## Mg2CuAl (P4mm), Ca substituting for Mg (next to 1 Al, 4 Cu and 8 Mg), 1 in 16
AM05 results
N(E) within ~0.4 eV of EF: 0.354 states/eV per atom

## Cd2Hg3STe4 (No. 8), neutral Cd-on-Hg antisite defect (site 2 of 3), 30 atoms/cell
r2SCAN+D3(BJ)-ATM results
computed HOMO-LUMO energy gap ΔEHL: 0.000 eV

## Hf2CoAl8 (P4/mmm), Zr substituting for Hf, 1 in 8
vdW-DF-cx results
remark: doubtful: it includes the strain energy of another functional's geometry
energy of substitution: -0.4 eV

## CrIr (No. 187), (11-20) facet, 12.0-Å-thick slab
GGA-PBEsol results
WF: 4.7 eV

## Sn2GeSi5 (P3m1)
r²SCAN results
lattice parameter a: 4.051 Å
lattice parameter c: 26.85 Å

## epsilon-FeSi, substitutional Na on the Fe site, substitution level 1/16
GGA-PBEsol results
computed HOMO-LUMO energy gap ΔEHL: 0.000 eV

## ScBr3, substitutional Se on the Br site in a sheet, 16.7% Se-doped
r²SCAN results
net μ_spin per cell: 1 Bohr magnetons
maximum site-projected spin moment: 0.644 Bohr magnetons

## ScPt2Zn (P63/mmc)
r²SCAN results
N(E) within ~0.2 eV of EF: 0.389 states/eV per atom